α-cristobalite SiO₂(101) surface with a single-silanol density of 4.9 nm⁻², reaction O-H* + SiMe3(OMe) + NH3 → O-SiMe3* + MeOH + NH3 (first ligand exchange), cell cross-section 1.63 nm² parallel to the surface; HSE06-D3(BJ)//r²SCAN+rVV10 (remark: not checked against measurements); co-adsorption energy of the two molecules in the initial state, with negative values meaning binding -1.57 eV; reaction energy ΔE, separated reactants → separated products -0.46 eV; reaction energy from separated reactants to separated products, best site found -0.59 eV; E(adsorbed products) − E(separated reactants), before desorption -1.49 eV; total desorption energy for the two gaseous byproducts 1.02 eV